With r²SCAN+rVV10, we obtain for the reaction Mo(CO)6 → Mo(CO)5* + CO* at a full inhibitor layer of pyrrole (bound by pyrrole → C4H4N* + ½ H2; 4.7 per nm²) on bare tungsten(110) (1.48 nm² cell) (remark: an unconfirmed saddle; the inhibitors move aside, over an unknown barrier) a TS bond length of the reacting Mo–C pair of 2.49 Å, a TS bond length of the reacting Mo–W pair of 4.72 Å and a TS bond length of the reacting C–W pair of 3.00 Å.